Simulation summary

CaNi5Pt42 (space group C2/m) | DFT-r2SCAN (remark: the magnetic order is undecided) | largest atomic moment: 1.29 μB | magnetisation: 0.00 T | size of the spin polarisation at Fermi level: 0.00 % | lead of parallel spins over the best other order: -2 meV per magnetic atom
Pt2Sb3Te (space group Pm, No. 6) | r2SCAN+rVV10 | formation energy: -0.46 eV/atom
scandium hafnium nitride ScHf2N3 (space group P-3m1, No. 164) | DFT-r2SCAN | magnetic moment: 0.00 μB/atom
ordered Na0.5Li0.5Zn2Ta2F15 (space group P2/c, No. 13) | DFT-r2SCAN | density: 4.62 g/cm³ | cohesive energy: 4.85 eV/atom